Simulation summary

The reaction [C2H3O2]* + Ru(tmm)(CO)3 → [C2H3O2]Ru(tmm)(CO)2* + CO (Ru(tmm)(CO)3 = tricarbonyl(trimethylenemethane)ruthenium) at a full inhibitor layer of acetic acid (bound by AcOH → C2H3O2* + ½ H2; 7.4 per nm²), less one molecule per cell, on bare W(110) (1.48 nm² cell) was studied in r2SCAN+rVV10 (remark: not checked against measurements), where its reaction energy (from the separated reactants to the adsorbed products) equals 1.47 eV and its reaction energy (from the separated reactants to the separated products) equals 1.60 eV.
The reaction MoCl5 → MoCl4* + Cl* at a full inhibitor layer of pyrrole (bound by pyrrole → C4H4N* + ½ H2; 4.6 per nm²) on pristine Mo(110) (1.54 nm² supercell) was studied in optB88-vdW//r2SCAN+rVV10 (remark: not checked against measurements; the inhibitors move aside, over an unknown barrier), where its reaction energy (from the separated reactants to the adsorbed products) equals -1.93 eV.
Within RPBE//rev-vdW-DF2, the reaction of Rh(CH$_{2}$CHCHCH$_{2}$)* with O* forming Rh* and CH$_{2}$CHCHCH$_{2}$O* on Rh(211) (remark: this method puts whole depositions too far uphill) is found to have a reaction energy (each species adsorbed separately) of 0.82 eV.
The reaction Ta(NMe2)5 → Ta(NMe2)4* + NMe2* (Ta(NMe2)5 = pentakis(dimethylamido)tantalum) on a-Al$_{2}$O$_{3}$ with an OH site density of 7.2 sites/nm² (1.11 nm² supercell) was studied in optB88-vdW//r2SCAN+rVV10 (remark: not checked against measurements; one patch of a glass that a learned potential made; other bonds change too; the slab has a lower form), where its reaction energy (from the separated reactants to the adsorbed products, with the surface annealed) equals -2.23 eV.
Within HSE06-D3(BJ)//r2SCAN+rVV10, the reaction Ge (second layer) + Si (top layer) → Ge (top layer) + Si (second layer) (direct exchange between the top two layers; the two bonded atoms swap places directly, with no adatom or vacancy to help) on Si(001)-(2×1)-Cl surface (2.36 nm² surface cell) (remark: not checked against measurements) is found to have a reaction energy of 0.33 eV.
the reaction TiI4* + SiCl3* → TiI3* + SiCl3I* on Si-terminated TiSi(210) (axes b < c < a) was studied in rev-vdW-DF2 (remark: this method puts whole depositions too far uphill), where its reaction energy (each species adsorbed separately) equals 1.59 eV.
Within ωB97M-V//r2SCAN+rVV10, the reaction Ru(tmm)(CO)3 → Ru(tmm)(CO)2* + CO (Ru(tmm)(CO)3 = tricarbonyl(trimethylenemethane)ruthenium) at a full inhibitor layer of benzotriazole (bound by benzotriazole + OH* → C6H4N3* + H2O; 2.1 per nm²) on a-SiO$_{2}$ with an OH site density of 4.1 sites/nm² (1.45 nm² supercell) (remark: not checked against measurements; one patch of a glass that a learned potential made; the slab has a lower form) is found to have a reaction energy (from the separated reactants to the adsorbed products) of 0.70 eV and a reaction energy (from the separated reactants to the separated products) of 0.94 eV.
Within RPBE//rev-vdW-DF2, the reaction TiBr$_{4}$* + AlH$_{2}$* → AlH$_{2}$Br* + TiBr$_{3}$* on the Al-terminated Al$_{3}$Ti(110) surface (remark: this method puts whole depositions too far uphill; the program warned about an electronic state) is found to have a reaction energy (each species adsorbed separately) of -0.26 eV.
Within RPBE//rev-vdW-DF2, the reaction SiCl$_{3}$I(a) → SiCl$_{2}$I(a) + Cl(a) on RhSi(011) in the MnP structure with Si termination (axes b < a < c) (remark: not checked against measurements) is found to have a reaction energy (each species adsorbed separately) of -1.16 eV.
The reaction SiMe3(NMe2) → SiMe3* + NMe2* (SiMe3(NMe2) = (dimethylamino)trimethylsilane) on hydroxylated monoclinic ZrO2(-111), with 4.5 bridging OH per nm² (1.33 nm² cell) was studied in rev-vdW-DF2//r2SCAN+rVV10 (remark: not checked against measurements), where its reaction energy (from the separated reactants to the adsorbed products, with the surface annealed) equals -0.59 eV.
The reaction N-H* + IMe → N* and (IMe·H)* (IMe = 1,3-dimethylimidazol-2-ylidene) on amorphous Si$_{3}$N$_{4}$ film surface with NH$_{2}$ and NH site densities of 4.3 and 4.3 nm⁻², respectively (1.16 nm² supercell) was studied in rev-vdW-DF2//r2SCAN+rVV10 (remark: not checked against measurements; its edge-sharing tetrahedra may be unusually reactive; one patch of a glass that a learned potential made; the slab has a lower form), where its reaction energy (from the separated reactants to the adsorbed products) equals -0.55 eV.
the reaction NH* + O* → OH* + N* on Al/Ni-terminated NiAl(110) was studied in optB88-vdW//rev-vdW-DF2 (remark: not checked against measurements), where its reaction energy (each species adsorbed separately) equals 0.89 eV.
The reaction H* + H* → H2(g) (recombinative desorption; both atoms leave one Ge atom) with both atoms from the first of two neighbouring top atoms that aren't dimerised (GeH-H and GeH-H) on Si(001)-(2×1)-H surface (2.36 nm² surface cell) was studied in rev-vdW-DF2//r2SCAN+rVV10 (remark: not checked against measurements), where its reaction energy (to the separated products) equals 0.67 eV and its reaction energy (to the adsorbed products, before desorption) equals 0.89 eV.
The reaction Ru(tmm)(CO)3 → Ru(tmm)(CO)2* + CO* (Ru(tmm)(CO)3 = tricarbonyl(trimethylenemethane)ruthenium) at a full inhibitor layer of trichloro(propyl)silane (bound by Si(nPr)Cl3 → SiC3H7Cl2* + Cl*; 2.0 per nm²), less one molecule per cell, on pristine Cu(111) (1.48 nm² supercell) was studied in r2SCAN+rVV10 (remark: not checked against measurements; the inhibitors move aside, over an unknown barrier), where its reaction energy (from the separated reactants to the adsorbed products) equals -1.43 eV.
Within RPBE//r2SCAN+rVV10, the etch step Cl2(g) → 2 Cl (each on 1 Ti) (Cl2 breaking its Cl-Cl bond) on bare TiC(100) (1.21 nm² cell) (remark: not checked against measurements) is found to have a reaction energy (from the separated reactants to the product) of -1.80 eV.
Within rev-vdW-DF2//r2SCAN+rVV10, the reaction H* + H* → H2(g) (recombinative desorption) at neighbouring atoms of two dimers in one row (Ge-H and Ge-H) on otherwise clean Ge(001)-2×1, strained by +1.5% in its plane (2.64 nm² cell) (remark: not checked against measurements) is found to have a reaction energy (to the separated products) of 0.65 eV, a reaction energy (to the adsorbed products, before desorption) of 0.59 eV and a desorption energy of the gaseous product of 0.06 eV.